Simulation summary

compound	symmetry	functional	result
PtAcGeO6	P312	r2SCAN	nearest-neighbour bond length d(Ge–O) 1.90 Å; nearest-neighbour bond length d(Pt–O) 1.98 Å; nearest-neighbour bond length d(Ac–O) 2.53 Å
Pu3Br3Cl4	I-43d	r2SCAN+U	magnitude of the Cl quadrupole coupling constant 9.75 MHz; highest Cl NQR frequency 4.88 MHz
Ho2ZnS4	Pnma	r2SCAN	electron effective mass 0.66 mₑ
V4RuS8	P63/mmc	r2SCAN	saturation magnetization 0.003 T; P(E_F) 1 %
PdNiF6	R-3	r2SCAN+U	elastic stiffness constant C15 1.8 GPa
Ga2Rh4NiFe	P4/mmm	r2SCAN	EFG V_zz (Fe) -0.46 ×10²¹ V/m²; η_Q(Fe) 0.00; EFG V_zz (Ni) -6.52 ×10²¹ V/m²; η_Q(Ni) 0.00; magnitude of the Ni quadrupole coupling constant 25.6 MHz; highest Ni NQR frequency 12.8 MHz
Ca2MnO7P	Cm	r2SCAN+U	distance to the convex hull 141 meV atom⁻¹; density 3.08 g/cm^3
PbTl2K2Cl6	C2/m	r2SCAN+rVV10 shifted to the HSE06 gap	static index of refraction (electronic only) 1.85; optical permittivity ε_opt 3.43; 589 nm refractive index 1.91; static electronic birefringence 0.038; birefringence (λ = 589 nm) 0.051; Abbe number (ν_d) 21
PaCa2Na3Se6	C2/m	r2SCAN+rVV10	⟨q_Bader⟩(Na) 0.86 e; ⟨q_Bader⟩(Ca) 1.49 e; ⟨q_Bader⟩(Pa) 2.20 e; ⟨q_Bader⟩(Se) -1.29 e
Ga2PdIrSr	P4/nmm	r2SCAN	Ga 4p orbital occupancy per atom 2.2; Ga 4p-band center vs. E_F (occupied states) -2.97 eV
RhAlLa2O6	Fm-3m	HSE06	calculated band gap 3.25 eV
USrF6	Fm-3m	r2SCAN+U	nearest-neighbour bond length d(U–F) 2.19 Å; nearest-neighbour bond length d(Sr–F) 2.42 Å
Pt2NiLa	R-3m	r2SCAN	partial DOS of La 5d states at E_F per eV and La atom 0.51; partial DOS of La 4f states at E_F per eV and La atom 0.066; partial DOS of Ni 3d states at E_F per eV and Ni atom 0.61; partial DOS of Pt 5d states at E_F per eV and Pt atom 0.29
farringtonite Mg3P2O8	-	r2SCAN	m*_DOS (electrons) 0.51 mₑ; N_c at 300 K 9.1e+18 cm^-3; gap to the next-higher conduction band 2.14 eV; hole effective mass m_p* 6.8 mₑ; valence-band density-of-states effective mass 13 mₑ; effective density of states in the valence band at 300 K 1.1e+21 cm^-3
BiPb3Pt	P42/mnm	r2SCAN+rVV10	optical absorption per unit volume of a small spherical particle in water between 400 and 700 nm 12 μm²/μm³; optical absorption per unit volume of a small spherical particle in water between 700 and 1350 nm 3.2 μm²/μm³
C6H8CdI2N4	C2/c	r2SCAN+rVV10	Cd 4d orbital occupancy per atom 10; occupied Cd 4d band center relative to the valence band maximum -7.46 eV; C 2p orbital occupancy per atom 2.9; occupied C 2p band center relative to the valence band maximum -5.07 eV; N 2p orbital occupancy per atom 3.4; occupied N 2p band center relative to the valence band maximum -5.65 eV
NiZn2Al	P63/mmc	r2SCAN	Bader volume averaged over Ni sites 18.0 Å3; Bader volume averaged over Zn sites 13.9 Å3; Bader volume averaged over Al sites 8.5 Å3
C9H12N2O7S	P-1	r2SCAN+rVV10	⟨q_Bader⟩(C) 0.43 e; ⟨q_Bader⟩(H) 0.37 e; ⟨q_Bader⟩(O) -1.31 e; ⟨q_Bader⟩(N) -1.25 e; ⟨q_Bader⟩(S) 3.39 e
GaNb3N	Cmcm	r2SCAN	elastic stiffness constant C44 77.1 GPa; elastic stiffness constant C55 113 GPa; elastic stiffness constant C66 162 GPa
Au2CuPd2	C2/m	r2SCAN	EFG V_zz (Cu) -0.37 ×10²¹ V/m²; η_Q(Cu) 0.14; magnitude of the Cu quadrupole coupling constant 1.96 MHz; highest Cu NQR frequency 0.982 MHz
HgSrKSb	F-43m	r2SCAN+rVV10	nearest-neighbour bond length d(K–Sb) 3.48 Å; nearest-neighbour bond length d(Sr–Hg) 3.48 Å
AlAuSc4C2	P-6m2	r2SCAN	volume scaling exponent of the magnetic moment 4.07; bulk modulus B 99.5 GPa
MnF3	P-1	r2SCAN+U	saturation magnetization 0.90 T
PbBaNa2Br6	R3	r2SCAN+rVV10	electron effective mass 1.30 mₑ
TlTh2H4	I4/mcm	r2SCAN	Th 6d orbital occupancy per atom 2.5; Th 6d-band center vs. E_F (occupied states) -3.76 eV; Th 5f orbital occupancy per atom 0.6; Th 5f-band center vs. E_F (occupied states) -2.24 eV; Tl 6s orbital occupancy per atom 1.2; Tl 6s-band center vs. E_F (occupied states) -6.92 eV
Co2PdGe2	P4/mbm	r2SCAN	cell volume per atom 12.7 Å^3/atom
ZrVB4	Pbam	r2SCAN	E_form -0.84 eV per atom
NpBaK2Te4	P2/m	r2SCAN+rVV10	occupied Np 5f band center relative to the valence band maximum -1.11 eV; Te 5s orbital occupancy per atom 1.8; occupied Te 5s band center relative to the valence band maximum -9.76 eV; Te 5p orbital occupancy per atom 4.9; occupied Te 5p band center relative to the valence band maximum -1.34 eV
FeMnV4	C2/m	r2SCAN	EFG V_zz (Mn) -2.60 ×10²¹ V/m²; η_Q(Mn) 0.42; magnitude of the Mn quadrupole coupling constant 20.7 MHz; highest Mn NQR frequency 6.02 MHz; EFG V_zz (Fe) -3.00 ×10²¹ V/m²; η_Q(Fe) 0.53
perovskite-type RbNbO3	Amm2	r2SCAN	nearest-neighbour bond length d(Nb–O) 1.85 Å; nearest-neighbour bond length d(Rb–O) 2.81 Å
ScAgBaSe2S	Cmcm	r2SCAN shifted to the HSE06 gap	static index of refraction (electronic only) 2.62; optical permittivity ε_opt 6.86; 589 nm refractive index 2.90; static electronic birefringence 0.103; birefringence (λ = 589 nm) 0.228; energy at which direct absorption first reaches 1 per micrometre 2.21 eV
C18H14N8	P-1	r2SCAN+rVV10	hole mass 24° off the bc-plane normal 8.3 mₑ; hole mass 29° off the (010) normal 22 mₑ; m_h* at 10° from [111] 40 mₑ